compound & system & functional & remark & change in transition-state energy from the clean surface, with both energies relative to the gas [eV] \\
\hline
H₂O* dissociating to OH* + H* on Ru(101̄5) at 1.2 chd/nm² & 1.69 nm² cell, chd: 1,3-cyclohexadiene & RPBE//rev-vdW-DF2 & the clean surface's cell may differ in width & 0.25 \\
reaction Pt(PF3)2* → Pt(PF3)* + PF3* on Si-terminated PtSi(011) (axes b < a < c) precovered with 10.1 Si per nm² & lateral cell area: 1.58 nm² & rev-vdW-DF2 & this method missed its lab check on clean surfaces' barriers; it binds differently on the clean surface & -0.64 \\
reaction Mo(CH2CHCH2)Cp(CO)2* → MoCp(CO)2* + CH2CHCH2* on Mo(321) precovered with 10.8 NH per nm² & lateral cell area: 1.67 nm² & rev-vdW-DF2 & this method missed its lab check on clean surfaces' barriers; the clean surface was searched harder than the layer; only an estimate, as no saddle converged; it binds differently on the clean surface; the clean surface's value is doubtful & 5.65 \\
reaction NiCp(NO)* → Ni(NO)* + (Cp)* on Al/Ni-terminated NiAl(110) precovered with 10.7 H per nm² & lateral cell area: 0.94 nm² & RPBE//rev-vdW-DF2 & the barrier may be too high, as the path starts above the reactants' lowest state; the saddle has no imaginary mode on a rigid slab; the layer rearranges into a higher form than its reference, and a lower one may exist; the clean surface was searched harder than the layer & 1.83 \\
surface reaction Mo(CO)₆* → Mo(CO)₅* + CO* over Si-terminated tetragonal MoSi₂(112) pre-covered by 4.8 I atoms per square nanometre & lateral cell area: 1.65 nm² & rev-vdW-DF2 & this method missed its lab check on clean surfaces' barriers; it binds differently on the clean surface & 0.81 \\
bond-breaking step SiH(CH₃)₃* → Si(CH₃)₃* + hydrogen adatom on iridium (111) with a preadsorbed CH₃ density of 7.8 nm⁻² & lateral cell area: 1.03 nm² & rev-vdW-DF2 & this method missed its lab check on clean surfaces' barriers; the barrier may be too high, as the path starts above the reactants' lowest state; the layer rearranges into a higher form than its reference, and a lower one may exist; the clean surface's value is doubtful & 1.46 \\
reaction SiH3N(CH3)2* → N(CH3)2* + SiH3* on Co/Si-terminated CoSi(100) precovered with 1.9 (EtCp) per nm² & lateral cell area: 1.56 nm² & RPBE//rev-vdW-DF2 & only an estimate, as no saddle converged; the clean surface's cell may differ in width & 0.32 \\
elementary step CH₃CH(CH₃)OH(ad) → CH₃CH(CH₃)O(ad) + H(ad) on acac-modified Rh(111) (ligand density 1.9 nm⁻²) & 1.57 nm² cell, acac: acetylacetonate & optB88-vdW//rev-vdW-DF2 & the same calculation in rev-vdW-DF2 missed its lab check on clean surfaces' barriers; the barrier may be too high, as the path starts above the reactants' lowest state; the clean surface's cell may differ in width & -0.02 \\